| crystal | symmetry | case | theory | remark | result |
|---|---|---|---|---|---|
| the gas-phase ligand exchange Pt(acac)2 + SiH(CH3)3 → PtH(acac) + Si(CH3)3(OC(CH3)(CHC(CH3)(O))) | - | acac: acetylacetonate | PW6B95-D3(BJ)//ωB97X-D3(BJ) | not checked against measurements | enthalpy of reaction at 298 K 109.7 kJ/mol |
| GaN (P63mc) with Mn on 2.78% of the Ga sites (1.2×10²¹ cm⁻³) | - | periodic array of neutral dopants, at the undoped r2SCAN lattice, site symmetry 3m, no spin-orbit coupling | LAK on r²SCAN geometries | not checked against measurements | average energy of the spin-minority Mn d-derived level within the conduction band, referenced to the valence-band maximum 4.22 eV; minority-spin Mn d conduction-band level bottom above the VBM 3.97 eV; minority-spin Mn d CB-resonance top, E − E_VBM 4.81 eV; occupancy of the minority-spin Mn d resonance in the conduction band 0.0 %; on-site Mn contribution to the minority-channel Mn d state in the conduction band 76 % |
| CHCHCCHCH2CHC* + O* → CCHCH2CHCCHC* + OH* on Pt(111) | - | - | rev-vdW-DF2 | - | d(C–H) at the transition state for the bond being cleaved 1.42 Å; H-O separation at the saddle point for the nascent bond 1.29 Å; absolute value of the transition-state imaginary frequency, frozen slab 1693 cm⁻¹; net QTAIM charge on the adsorbate in the transition state -0.87 e; ΔE_ZPE‡ for the forward reaction -0.16 eV |
| N substituting for O near the a-Al2O3/a-InGaZn4O7 interface | - | site in the amorphous InGaZn4O7 film, 1.0 Å off interface 1, bonds to 1 aluminum, 2 gallium and 1 zinc | HSE06 hybrid DFT | one site in one model; includes a wider rearrangement of the stack; this method missed its lab check | Fermi level above the amorphous InGaZn4O7 VBM at which charge states +2 and -1 have equal formation energy 1.34 eV; (+2/-1) charge transition level below the CBM of amorphous InGaZn4O7 1.13 eV; Fermi level above the amorphous Al2O3 VBM at which charge states +2 and -1 have equal formation energy 1.16 eV; (+2/-1) charge transition level below the CBM of amorphous Al2O3 4.27 eV |
| MgO | Fm-3m | Ti_Mg-Va_Mg complex, charge state 0 | r2SCAN meta-GGA | such values missed their lab check, which had only other elements | Mg 2p core-electron binding energy shift ΔCEBE referenced to defect-free bulk (initial-state model, mean of 4 atoms at a distance of 3.8 Å from the defect centre) -0.25 eV; initial-state Mg 2p BE shift vs. pristine bulk (one atom, 4.3 Å from defect center) -0.26 eV |
| HfZrO4 | Pc | Rh_Hf center, total magnetization (μB): 2 for q = +1, 1 for q = 0 | r²SCAN + one-dimensional multiphonon theory with HSE06 coupling | the host also self-traps holes; near or past the s-wave limit, so it only shows fast capture; such values missed their lab check badly, and real capture can be far faster | direct non-radiative multiphonon capture cross-section for holes at room temperature, defect initially in charge state 0 1.9e-14 cm² |
| wurtzite GaN | - | Fe_Ga-H_i complex, most favourable atomic arrangement for each defect charge | HSE06 hybrid DFT | not checked against measurements | lowest eigenvalue of the elastic dipole tensor in charge state 0 (positive for lattice expansion) 7.5 eV; middle principal value of the elastic dipole tensor Pij at q = 0 (positive = expands the crystal) 8.1 eV; largest principal value of the elastic dipole tensor in charge state 0 (positive for lattice expansion) 13.0 eV |
| β-Ga2O3 | C2/m | Rh on Ga's site, charge +1, spin 1/2, on the Ga site with 6 O at a mean 2.00 Å, about Cs symmetry, nucleus: O with 3 Ga at 1.90 to 2.13 Å and 1 Rh at 1.98 Å, 1.98 Å from the atom with the most spin | PBEsol on HSE06 geometries | - | isotropic hyperfine interaction with the oxygen-17 nucleus -1.28 MHz; anisotropic part b of the ¹⁷O hyperfine interaction (A∥ = a_iso + 2b) -4.68 MHz; N↑ − N↓ in the atom's Voronoi cell 0.025 electrons |